Computed values

Q: What does r²SCAN give for V migration by the interstitial mechanism in diamond-cubic Ge (Fd-3m) (path: the lowest for long-range travel, charge +2) (remark: this method missed its lab check)?
A: The lowest eigenvalue of the saddle-point elastic dipole tensor relative to the orientation-averaged ground state (positive for lattice expansion) is 3.2 eV, the ΔP$_2$ (ΔP$_1$ ≤ ΔP$_2$ ≤ ΔP$_3$), principal values of the saddle-point elastic dipole minus the orientation-averaged ground-state dipole, positive = expansive is 3.2 eV and the largest principal value of the saddle-point elastic dipole tensor relative to the orientationally averaged ground-state dipole tensor (positive for lattice expansion) is 5.9 eV.

Q: What does HSE give for Al migration by the interstitial mechanism in 4H-SiC (P63mc) (path: the lowest for long-range travel within one plane, charge +1) (remark: a rival form or path lies close; not checked against measurements)?
A: The lowest eigenvalue of the saddle-point elastic dipole tensor relative to the orientation-averaged ground state (positive for lattice expansion) is -12.1 eV, the ΔP$_2$ (ΔP$_1$ ≤ ΔP$_2$ ≤ ΔP$_3$), principal values of the saddle-point elastic dipole minus the orientation-averaged ground-state dipole, positive = expansive is -4.1 eV and the largest principal value of the saddle-point elastic dipole tensor relative to the orientationally averaged ground-state dipole tensor (positive for lattice expansion) is 19.6 eV.

Task: estimate the HSE result for Co$_{\mathrm{i}}$ diffusion in zinc(II) oxide (path: the lowest for long-range travel within one plane, charge +2) (remark: a rival form or path lies close; the supercell may bias an open shell's anisotropy; a doubtful electronic state; not checked against measurements).
Answer: lowest eigenvalue of the saddle-point elastic dipole tensor relative to the orientation-averaged ground state (positive for lattice expansion) 4.1 eV, ΔP$_2$ (ΔP$_1$ ≤ ΔP$_2$ ≤ ΔP$_3$), principal values of the saddle-point elastic dipole minus the orientation-averaged ground-state dipole, positive = expansive 6.0 eV and largest principal value of the saddle-point elastic dipole tensor relative to the orientationally averaged ground-state dipole tensor (positive for lattice expansion) 10.4 eV

Task: estimate the HSE result for migration of the C$_{\mathrm{O}}$–V$_{\mathrm{O}}$ pair in bixbyite indium(III) oxide (Ia$\bar{3}$, cubic) (path: the lowest for long-range travel, charge 0) (remark: depends on the cell's size; a rival form or path lies close; not checked against measurements).
Answer: lowest eigenvalue of the saddle-point elastic dipole tensor relative to the orientation-averaged ground state (positive for lattice expansion) -7.4 eV, ΔP$_2$ (ΔP$_1$ ≤ ΔP$_2$ ≤ ΔP$_3$), principal values of the saddle-point elastic dipole minus the orientation-averaged ground-state dipole, positive = expansive 4.1 eV and largest principal value of the saddle-point elastic dipole tensor relative to the orientationally averaged ground-state dipole tensor (positive for lattice expansion) 9.5 eV

Task: estimate the HSE result for Fe$_{\mathrm{i}}$ diffusion in β-gallium(III) oxide (path: the lowest for long-range travel along one line, charge +3) (remark: a rival form or path lies close; the supercell may bias an open shell's anisotropy; not checked against measurements).
Answer: lowest eigenvalue of the saddle-point elastic dipole tensor relative to the orientation-averaged ground state (positive for lattice expansion) -4.7 eV, ΔP$_2$ (ΔP$_1$ ≤ ΔP$_2$ ≤ ΔP$_3$), principal values of the saddle-point elastic dipole minus the orientation-averaged ground-state dipole, positive = expansive -2.8 eV and largest principal value of the saddle-point elastic dipole tensor relative to the orientationally averaged ground-state dipole tensor (positive for lattice expansion) 2.7 eV

Q: What does GGA-PBEsol give for Ca migration by the interstitial mechanism in alpha-Al2O3 (R-3c) (path: the lowest for long-range travel, charge +2) (remark: not checked against measurements)?
A: The lowest eigenvalue of the saddle-point elastic dipole tensor relative to the orientation-averaged ground state (positive for lattice expansion) is -8.9 eV, the ΔP$_2$ (ΔP$_1$ ≤ ΔP$_2$ ≤ ΔP$_3$), principal values of the saddle-point elastic dipole minus the orientation-averaged ground-state dipole, positive = expansive is -1.3 eV and the largest principal value of the saddle-point elastic dipole tensor relative to the orientationally averaged ground-state dipole tensor (positive for lattice expansion) is 38.9 eV.

Task: estimate the HSE result for Zn$_{\mathrm{i}}$ diffusion in aluminum nitride (path: the lowest for long-range travel within one plane, charge +2) (remark: a rival form or path lies close; not checked against measurements).
Answer: lowest eigenvalue of the saddle-point elastic dipole tensor relative to the orientation-averaged ground state (positive for lattice expansion) -0.2 eV, ΔP$_2$ (ΔP$_1$ ≤ ΔP$_2$ ≤ ΔP$_3$), principal values of the saddle-point elastic dipole minus the orientation-averaged ground-state dipole, positive = expansive 0.2 eV and largest principal value of the saddle-point elastic dipole tensor relative to the orientationally averaged ground-state dipole tensor (positive for lattice expansion) 10.7 eV

Q: What does GGA-PBEsol give for Zn migration by the interstitial mechanism in HfZrO4 (Pc) (an ordered alloy, path: the lowest for long-range travel along one line, charge +2) (remark: a rival form or path lies close; not checked against measurements)?
A: The lowest eigenvalue of the saddle-point elastic dipole tensor relative to the orientation-averaged ground state (positive for lattice expansion) is -7.8 eV, the ΔP$_2$ (ΔP$_1$ ≤ ΔP$_2$ ≤ ΔP$_3$), principal values of the saddle-point elastic dipole minus the orientation-averaged ground-state dipole, positive = expansive is 4.6 eV and the largest principal value of the saddle-point elastic dipole tensor relative to the orientationally averaged ground-state dipole tensor (positive for lattice expansion) is 8.3 eV.

Task: estimate the r²SCAN result for Zr migration by the vacancy mechanism in MnP-type NiSi (Pnma) (path: the lowest for long-range travel along one line, on Ni's site, paired with a vacancy of Ni) (remark: a rival form or path lies close; not checked against measurements).
Answer: lowest eigenvalue of the saddle-point elastic dipole tensor relative to the orientation-averaged ground state (positive for lattice expansion) -2.0 eV, ΔP$_2$ (ΔP$_1$ ≤ ΔP$_2$ ≤ ΔP$_3$), principal values of the saddle-point elastic dipole minus the orientation-averaged ground-state dipole, positive = expansive 2.8 eV and largest principal value of the saddle-point elastic dipole tensor relative to the orientationally averaged ground-state dipole tensor (positive for lattice expansion) 22.5 eV

Q: What does r²SCAN give for V migration by the vacancy mechanism in fcc Ir (Fm-3m) (path: the lowest for long-range travel, on Ir's site, paired with a vacancy of Ir) (remark: a rival form or path lies close; the same calculation in PBEsol missed its lab check)?
A: The lowest eigenvalue of the saddle-point elastic dipole tensor relative to the orientation-averaged ground state (positive for lattice expansion) is -0.3 eV, the ΔP$_2$ (ΔP$_1$ ≤ ΔP$_2$ ≤ ΔP$_3$), principal values of the saddle-point elastic dipole minus the orientation-averaged ground-state dipole, positive = expansive is 5.6 eV and the largest principal value of the saddle-point elastic dipole tensor relative to the orientationally averaged ground-state dipole tensor (positive for lattice expansion) is 17.5 eV.

Task: estimate the HSE result for Al migration by the interstitial mechanism in alpha-quartz SiO2 (P3221) (path: the lowest for long-range travel along one line, charge +3) (remark: a rival form or path lies close; not checked against measurements).
Answer: lowest eigenvalue of the saddle-point elastic dipole tensor relative to the orientation-averaged ground state (positive for lattice expansion) -5.7 eV, ΔP$_2$ (ΔP$_1$ ≤ ΔP$_2$ ≤ ΔP$_3$), principal values of the saddle-point elastic dipole minus the orientation-averaged ground-state dipole, positive = expansive -2.1 eV and largest principal value of the saddle-point elastic dipole tensor relative to the orientationally averaged ground-state dipole tensor (positive for lattice expansion) 1.8 eV

Q: What does GGA-PBEsol give for He$_{\mathrm{i}}$ diffusion in rock-salt titanium monocarbide (path: the lowest for long-range travel) (remark: not checked against measurements)?
A: The lowest eigenvalue of the saddle-point elastic dipole tensor relative to the orientation-averaged ground state (positive for lattice expansion) is -7.0 eV, the ΔP$_2$ (ΔP$_1$ ≤ ΔP$_2$ ≤ ΔP$_3$), principal values of the saddle-point elastic dipole minus the orientation-averaged ground-state dipole, positive = expansive is 5.4 eV and the largest principal value of the saddle-point elastic dipole tensor relative to the orientationally averaged ground-state dipole tensor (positive for lattice expansion) is 6.8 eV.

Task: estimate the r²SCAN result for Pd$_{\mathrm{i}}$ diffusion in silicon (path: the lowest for long-range travel, charge 0) (remark: this method missed its lab check).
Answer: lowest eigenvalue of the saddle-point elastic dipole tensor relative to the orientation-averaged ground state (positive for lattice expansion) 1.6 eV, ΔP$_2$ (ΔP$_1$ ≤ ΔP$_2$ ≤ ΔP$_3$), principal values of the saddle-point elastic dipole minus the orientation-averaged ground-state dipole, positive = expansive 4.0 eV and largest principal value of the saddle-point elastic dipole tensor relative to the orientationally averaged ground-state dipole tensor (positive for lattice expansion) 4.0 eV

Task: estimate the GGA-PBEsol result for Ga migration by the vacancy mechanism in C (Fd-3m) (path: the lowest for long-range travel, on C's site, paired with a vacancy of C, charge -2) (remark: depends on the cell's size; the same calculation in r2SCAN missed its lab check).
Answer: lowest eigenvalue of the saddle-point elastic dipole tensor relative to the orientation-averaged ground state (positive for lattice expansion) -18.8 eV, ΔP$_2$ (ΔP$_1$ ≤ ΔP$_2$ ≤ ΔP$_3$), principal values of the saddle-point elastic dipole minus the orientation-averaged ground-state dipole, positive = expansive 17.0 eV and largest principal value of the saddle-point elastic dipole tensor relative to the orientationally averaged ground-state dipole tensor (positive for lattice expansion) 45.7 eV

Q: What does HSE give for C migration by the vacancy mechanism in HfO2 (Pca21) (path: the lowest for long-range travel along one line, on O's site, paired with a vacancy of O, charge -2) (remark: a rival form or path lies close; not checked against measurements)?
A: The lowest eigenvalue of the saddle-point elastic dipole tensor relative to the orientation-averaged ground state (positive for lattice expansion) is -9.3 eV, the ΔP$_2$ (ΔP$_1$ ≤ ΔP$_2$ ≤ ΔP$_3$), principal values of the saddle-point elastic dipole minus the orientation-averaged ground-state dipole, positive = expansive is 6.1 eV and the largest principal value of the saddle-point elastic dipole tensor relative to the orientationally averaged ground-state dipole tensor (positive for lattice expansion) is 15.5 eV.

Q: What does HSE give for Be$_{\mathrm{i}}$ diffusion in IGZO (P2/m, monoclinic) (with its cations ordered, path: the lowest for long-range travel along one line, charge +2) (remark: a rival form or path lies close; not checked against measurements)?
A: The lowest eigenvalue of the saddle-point elastic dipole tensor relative to the orientation-averaged ground state (positive for lattice expansion) is -0.7 eV, the ΔP$_2$ (ΔP$_1$ ≤ ΔP$_2$ ≤ ΔP$_3$), principal values of the saddle-point elastic dipole minus the orientation-averaged ground-state dipole, positive = expansive is 6.3 eV and the largest principal value of the saddle-point elastic dipole tensor relative to the orientationally averaged ground-state dipole tensor (positive for lattice expansion) is 7.1 eV.

Q: What does r²SCAN give for Ga$_{\mathrm{i}}$ diffusion in rutile stannic oxide (path: the lowest for long-range travel along one line, charge +3) (remark: not checked against measurements)?
A: The lowest eigenvalue of the saddle-point elastic dipole tensor relative to the orientation-averaged ground state (positive for lattice expansion) is 2.5 eV, the ΔP$_2$ (ΔP$_1$ ≤ ΔP$_2$ ≤ ΔP$_3$), principal values of the saddle-point elastic dipole minus the orientation-averaged ground-state dipole, positive = expansive is 2.5 eV and the largest principal value of the saddle-point elastic dipole tensor relative to the orientationally averaged ground-state dipole tensor (positive for lattice expansion) is 4.3 eV.

Task: estimate the r²SCAN result for P migration by the interstitial mechanism in CuAu-I ordered InGaAs2 (P-4m2) (an ordered alloy, path: the lowest for long-range travel within one plane, charge +1) (remark: a rival form or path lies close; not checked against measurements).
Answer: lowest eigenvalue of the saddle-point elastic dipole tensor relative to the orientation-averaged ground state (positive for lattice expansion) -5.3 eV, ΔP$_2$ (ΔP$_1$ ≤ ΔP$_2$ ≤ ΔP$_3$), principal values of the saddle-point elastic dipole minus the orientation-averaged ground-state dipole, positive = expansive -2.0 eV and largest principal value of the saddle-point elastic dipole tensor relative to the orientationally averaged ground-state dipole tensor (positive for lattice expansion) 2.9 eV

Task: estimate the GGA-PBEsol result for Ga$_{\mathrm{i}}$ diffusion in magnesia (path: the lowest for long-range travel, charge +3) (remark: a rival form or path lies close; not checked against measurements).
Answer: lowest eigenvalue of the saddle-point elastic dipole tensor relative to the orientation-averaged ground state (positive for lattice expansion) -17.5 eV, ΔP$_2$ (ΔP$_1$ ≤ ΔP$_2$ ≤ ΔP$_3$), principal values of the saddle-point elastic dipole minus the orientation-averaged ground-state dipole, positive = expansive 8.9 eV and largest principal value of the saddle-point elastic dipole tensor relative to the orientationally averaged ground-state dipole tensor (positive for lattice expansion) 10.7 eV

Q: What does r²SCAN give for Ag migration by the vacancy mechanism in Ag (Fm-3m) (path: a nearest-neighbour hop) (remark: the same calculation in PBEsol missed its lab check)?
A: The lowest eigenvalue of the saddle-point elastic dipole tensor relative to the orientation-averaged ground state (positive for lattice expansion) is 0.0 eV, the ΔP$_2$ (ΔP$_1$ ≤ ΔP$_2$ ≤ ΔP$_3$), principal values of the saddle-point elastic dipole minus the orientation-averaged ground-state dipole, positive = expansive is 0.6 eV and the largest principal value of the saddle-point elastic dipole tensor relative to the orientationally averaged ground-state dipole tensor (positive for lattice expansion) is 5.2 eV.

Q: What does RPBE give for He$_{\mathrm{i}}$ diffusion in rhodium metal (path: the lowest for long-range travel) (remark: the same calculation in PBEsol missed its lab check)?
A: The lowest eigenvalue of the saddle-point elastic dipole tensor relative to the orientation-averaged ground state (positive for lattice expansion) is -3.3 eV, the ΔP$_2$ (ΔP$_1$ ≤ ΔP$_2$ ≤ ΔP$_3$), principal values of the saddle-point elastic dipole minus the orientation-averaged ground-state dipole, positive = expansive is 0.9 eV and the largest principal value of the saddle-point elastic dipole tensor relative to the orientationally averaged ground-state dipole tensor (positive for lattice expansion) is 7.1 eV.

Q: What does r²SCAN give for migration of the P$_{\mathrm{As}}$–V$_{\mathrm{As}}$ pair in gallium(III) arsenide (path: the lowest for long-range travel, charge -1) (remark: this method missed its lab check)?
A: The lowest eigenvalue of the saddle-point elastic dipole tensor relative to the orientation-averaged ground state (positive for lattice expansion) is -5.6 eV, the ΔP$_2$ (ΔP$_1$ ≤ ΔP$_2$ ≤ ΔP$_3$), principal values of the saddle-point elastic dipole minus the orientation-averaged ground-state dipole, positive = expansive is 5.4 eV and the largest principal value of the saddle-point elastic dipole tensor relative to the orientationally averaged ground-state dipole tensor (positive for lattice expansion) is 14.0 eV.

Task: estimate the GGA-PBEsol result for Pd migration by the vacancy mechanism in Mo (Im-3m) (path: the lowest for long-range travel, on Mo's site, paired with a vacancy of Mo) (remark: this method missed its lab check).
Answer: lowest eigenvalue of the saddle-point elastic dipole tensor relative to the orientation-averaged ground state (positive for lattice expansion) -4.3 eV, ΔP$_2$ (ΔP$_1$ ≤ ΔP$_2$ ≤ ΔP$_3$), principal values of the saddle-point elastic dipole minus the orientation-averaged ground-state dipole, positive = expansive 1.2 eV and largest principal value of the saddle-point elastic dipole tensor relative to the orientationally averaged ground-state dipole tensor (positive for lattice expansion) 4.0 eV

Task: estimate the GGA-PBEsol result for B migration by the vacancy mechanism in cubic Y2O3 (Ia-3) (path: the lowest for long-range travel, on Y's site, paired with a vacancy of Y, charge -3) (remark: a rival form or path lies close; not checked against measurements).
Answer: lowest eigenvalue of the saddle-point elastic dipole tensor relative to the orientation-averaged ground state (positive for lattice expansion) -10.8 eV, ΔP$_2$ (ΔP$_1$ ≤ ΔP$_2$ ≤ ΔP$_3$), principal values of the saddle-point elastic dipole minus the orientation-averaged ground-state dipole, positive = expansive 2.9 eV and largest principal value of the saddle-point elastic dipole tensor relative to the orientationally averaged ground-state dipole tensor (positive for lattice expansion) 20.3 eV